Calculations on TaNbMoSi6 [P2] (+2% [001] uniaxial strain, lateral dimensions fixed) with PBEsol yield a density of states within about 0.2 eV of the Fermi level of 0.304 states/eV per atom, an energy relative to the unstrained cell of 6.062 meV/atom and a uniaxial stress, positive in tension of 6.992 GPa.
Calculations on CrMoN2 [Pmm2] with PBEsol yield a density of states within about 0.2 eV of the Fermi level of 0.624 states/eV per atom.
With PBEsol, we obtain for NbMo [Pm-3m] (cell parameters taken from WMo) a density of states within about 0.2 eV of the Fermi level of 0.531 states/eV per atom and a mean Fermi velocity of 9.239 10⁵ m/s.
Calculations on TiVP2 [Imm2] (+2.4% biaxial strain in the (010) plane) with r2SCAN yield a density of states within about 0.2 eV of the Fermi level of 0.519 states/eV per atom, a mean Fermi velocity of 2.162 10⁵ m/s, a spin polarisation near the Fermi level of -29.73 %, a largest spin moment on one atom of 0.664 μB, an energy relative to the unstrained cell of 12.37 meV/atom and a mean in-plane stress, positive in tension of 5.654 GPa.